Calculated properties

With DFT-r2SCAN, we obtain for Zn4O3S [I-42m, tetragonal] (T = 300 K) a frequency ω at which the normalized cumulative κL of 100 nm grains reaches 50% of 76 1/cm and a frequency ω at which the normalized cumulative κL of 100 nm grains reaches 90% of 164 1/cm.
Calculations on Ni3Fe4(PO4)6 [P-1, triclinic] with r2SCAN+U and HSE06 yield a wavenumber of the most intense infrared band of 915 1/cm, an integrated molar absorption coefficient of the strongest IR band of 4986 km/mol, a sum of infrared (IR) band intensities of 34515 km/mol and a largest ωLO among the polar modes of 1249 1/cm.